DFT results

- cubic cuprous sulfide (space group Pn-3m), under biaxial strain of -1.5% in the (001) plane: LDA strain energy per atom -0.042 meV atom⁻¹, average in-plane normal stress (+ tensile, − compressive) 0.007 GPa
- trigonal C2 Ga1 V1 (space group P3m1), uniaxial ε_[0001] = +4.5%, ε_⊥ = 0: SevenNet-l3i5 (machine-learned potential) strain energy per atom 8.600 meV atom⁻¹, uniaxial normal stress (compression negative) 4.724 GPa